Pd3PtGe4 (Pm) | r2SCAN meta-GGA | mean distance between the germanium site and the 6 closest atoms 2.582 Å
Ge5SSe4 (C2/m) | r2SCAN meta-GGA | mean distance between the germanium site and the 6 closest atoms 2.789 Å
GeSn2Se6 (C2/m) | r²SCAN+rVV10 | mean distance between the germanium site and the 6 closest atoms 2.595 Å